Calculated properties

When an F atom (in C5H2F6O2; bonded to C; one of 6 alike) of reacted hexafluoroacetylacetone (enol) (turned into C6H5F6O2 (with CH3 from the slab, on Si)) on α-cristobalite SiO2(101) with 2.4 OSiMe3 and 2.4 OH per nm² (coverage 0.61 per nm²) is calculated with PBEsol ΔSCF on r2SCAN+rVV10 geometries (remark: not checked against measurements; one of several forms of this termination; other products may be lower), the core-level F 1s binding-energy shift relative to F bonded to C in gaseous Hhfac, a mean over 6 such atoms is -1.49 eV.
We ran PBEsol ΔSCF on r2SCAN+rVV10 geometries on an F atom (bonded to W, and to 2 Hf of the surface; one of 2 alike) of intact adsorbed WF6 on clean (001)-oriented monoclinic HfO2 surface (adsorption density 0.95 nm⁻²) (remark: not checked against measurements; the surface is metastable, as it has a lower form; at best metastable, as a reacted form is lower; a bond of the surface opens) and found that its F 1s binding energy shift relative to F bonded to W in gas-phase WF6 is -1.46 eV.
When an F atom (bonded to C; 1.7 Å above the adsorbate-free surface's top heavy atom; one of 3 alike) of intact adsorbed hexafluoroacetylacetone (enol) on (0001) face of beta-Si3N4 bearing 6.0 NH2 and 6.0 NH species per square nanometre (adsorption density 0.67 nm⁻²) is calculated with r2SCAN ΔSCF on r2SCAN+rVV10 geometries (remark: not checked against measurements; at best metastable, as a reacted form is lower), the core-level F 1s binding-energy shift relative to F bonded to C in gaseous Hhfac, a mean over 3 such atoms is -2.76 eV, the initial-state part of the F 1s shift (relative to F bonded to C in gaseous Hhfac, a mean over 3 such atoms) is -1.62 eV and the final-state (screening) part of the F 1s shift (relative to F bonded to C in gaseous Hhfac, a mean over 3 such atoms) is -1.14 eV.